Computed values

clean Ru(0001), reacted SiH3Cl (split into ClSi (on Ru) and 3 × H (on Ru)), surface concentration Γ = 0.99 nm⁻²
functional: r²SCAN on r²SCAN+rVV10 geometries
remark: other products may be lower
work function of the adsorbate-covered surface: 5.08 eV

R-stacked WS2(top)/MoS2(bottom) bilayer in the AbA CaC registry, bottom-up stacking notation, uppercase anions, strained into a commensurate 1×1 cell, clamped-ion calculation with symmetric dual-gate doping and 300 K carriers
functional: LDA
remark: not checked against measurements
fraction of the added charge held by layer 1 from the bottom with the stack doped to 3×10¹³ holes per cm²: 0.49
fraction of the added charge held by layer 2 from the bottom with the stack doped to 3×10¹³ holes per cm²: 0.51
fraction of the added charge held by layer 1 from the bottom with the stack doped to 1×10¹³ holes per cm²: 0.49
fraction of the added charge held by layer 2 from the bottom with the stack doped to 1×10¹³ holes per cm²: 0.51
fraction of the added charge held by layer 1 from the bottom with the stack doped to 0.3×10¹³ holes per cm²: 0.49
fraction of the added charge held by layer 2 from the bottom with the stack doped to 0.3×10¹³ holes per cm²: 0.51

C11b MoSi2(110) / 1 atomic plane of rock-salt TiN(001) / C11b MoSi2(110) junction, stack listed bottom to top, 6:12:6 surface unit cells, maximum strain 2.5%, twist between close-packed rows of successive crystals 3° then 3°
functional: PBEsol + Landauer transport
remark: the same calculation in r2SCAN missed its lab check on sharp joins of pure metals; an idealized interface; a layer is distorted or partly rebuilt; sensitive to the cell, as the crystal has few channels
specific resistance (resistance × area): 13.5 fΩ m²
mean reflection coefficient for electrons: 61.5 %
Landauer conductance per unit cross-sectional area: 0.04557 ×10¹⁵ S/m²

fluorine-functionalized amorphous SiO2 at a coverage of 4.1 F/nm², reaction aniline → NHPh* + H* (by N-H scission, opening one of the surface's Si-O bonds), simulation cell cross-section 1.45 nm²
functional: HSE06-D3(BJ)//r²SCAN+rVV10
remark: not checked against measurements; one patch of a glass that a learned potential made; the slab has a lower form
reaction energy from the separated reactants to the adsorbed products: -0.38 eV

Si(100)-(2×1), with one H on each dimer atom, after replacing 6.8 H per nm² by Br, removal of one surface atom as SiBr(g), 1.18 nm² cell
functional: r²SCAN+rVV10
remark: not checked against measurements; an upper bound
E_rem, lowest value among the sites found, any ligands sourced from the surface: 6.19 eV

thermal ALD of CuAl2 on Al-terminated θ-CuAl2(001) from Cu(P(CH3)3)(acac), then AlH(CH3)2, doses: 10 Pa for 2 s then 100 Pa for 10 s, with 5 s purges, acac: acetylacetonate
functional: a mean-field microkinetic model on r²SCAN+rVV10//rev-vdW-DF2 (worse than guessing on published processes)
remark: this model missed its lab check; the precursor already loosens a ligand as it lands; the model has no sink for the precursor's carbon, so any that stays limits growth; saturation is unsure, as dense layers rebuild the surface; the cycles deposit an excess of the co-reactant's metal, off the film's composition, with solid Al2O3 favoured; the co-reactant alone keeps depositing its own metal; may be a numerical spike
net number of Al atoms deposited per unit area per cycle at 200 °C: 5900 atoms/nm²
net number of Cu atoms deposited per unit area per cycle at 200 °C: 1.1 atoms/nm²

BaAuSn3 (I4mm), relaxed using the r2SCAN functional
functional: PBEsol
G/A (ballistic) across (001): 0.134 ×10¹⁵ S/m²
G/A (ballistic) across (100): 0.380 ×10¹⁵ S/m²
G/A (ballistic) across (110): 0.376 ×10¹⁵ S/m²
G/A (ballistic) across (101): 0.351 ×10¹⁵ S/m²
G/A (ballistic) across (111): 0.362 ×10¹⁵ S/m²

elementary step *SiH3OC(CH3)(CHC(CH3)(O)) → *acac + *SiH3 over RuSi(110) (CsCl-type, Ru/Si-terminated), acac: acetylacetonate
functional: RPBE//rev-vdW-DF2
remark: not checked against measurements; a lower, chelated state may have been missed
reaction energy with each species adsorbed separately: -0.03 eV

TaN(100) (cubic, clean, distorted), surface Ta atom (bonded to 5 N, and to N of the adsorbate; 0.1 Å below the adsorbate-free surface's top heavy atom) beside intact adsorbed N2O, surface concentration Γ = 0.65 nm⁻²
functional: RPBE ΔSCF on r²SCAN+rVV10 geometries
remark: its lab check passed, but had no case like this; the thin slab distorts; the surface is metastable, as it has a lower form; the slab is probably too thin, so it may be 0.4 eV off; its calibration, in a metal, may not carry over; at best metastable, as a reacted form is lower
Ta 4f7/2 XPS peak position on a Fermi-referenced binding-energy scale calibrated with one measured line: 24.12 eV

gas-phase ion-pair dissociation e⁻ + PH2Cl → PHCl⁺ + H⁻ + e⁻
functional: PBE0-D3(BJ)//ωB97X-D3(BJ)
remark: not checked against measurements
thermodynamic energy threshold E_thr at 0 K: 11.74 eV

gas-phase dissociative electron attachment e⁻ + Al(CH2SiMe3)Cl2 → AlCl2 + CH2SiMe3⁻
functional: B2GP-PLYP-D3(BJ)//ωB97X-D3(BJ)
remark: not checked against measurements
thermodynamic energy threshold E_thr at 0 K: 2.83 eV

monoclinic HfO2, migration of the Fe interstitial, path: the lowest for long-range travel, charge +3
functional: r2SCAN
remark: a change of spin could lower the barrier; a rival form or path lies close; the supercell may bias an open shell's anisotropy; a doubtful electronic state; not checked against measurements
activation energy for migration under hydrostatic strain, volume change -1.5%: 3.568 eV
activation energy for migration under hydrostatic strain, volume change +1.5%: 3.284 eV
diffusion barrier at -2% equibiaxial strain in the (001) plane: 3.328 eV
activation energy for migration with uniaxial stress along [100] giving -1% strain: 3.394 eV
activation energy for migration with uniaxial stress along [100] giving +1% strain: 3.456 eV

gas-phase reaction Ru(dmbd)(CO)3 → Ru(CO)3 + dmbd, dmbd: 2,3-dimethylbutadiene
functional: a collision-limit estimate on PBE0-D3(BJ)
remark: not checked against measurements
log10 of the upper limit to the high-pressure-limit rate constant (s⁻¹) at 200 °C: -10.2
log10 of the upper limit to the high-pressure-limit rate constant (s⁻¹) at 300 °C: -4.9
log10 of the upper limit to the high-pressure-limit rate constant (s⁻¹) at 400 °C: -1.1

the gas-phase dissociative ionization e⁻ + SnMeCl3 → SnCl3⁺ + CH3 + 2 e⁻
functional: ωB97M-V//ωB97X-D3(BJ)
remark: not checked against measurements
thermodynamic energy threshold E_thr at 0 K: 11.59 eV

pristine surface of amorphous InGaZnO4, O atom (bonded to C, and to Zn of the surface) of intact adsorbed CO2, surface concentration Γ = 0.86 nm⁻²
functional: PBEsol ΔSCF on r²SCAN+rVV10 geometries
remark: not checked against measurements; one small patch, and a learned potential made the glass; a bond of the surface opens
O 1s core-level shift with respect to C-bound O in gaseous CO2: -3.52 eV

SiCl2⁻ formation through loss of neutral PH3 in DEA to gaseous SiCl2(PH3)
functional: r²SCAN-D4//ωB97X-D3(BJ)
remark: not checked against measurements
thermodynamic energy threshold E_thr at 0 K: -0.93 eV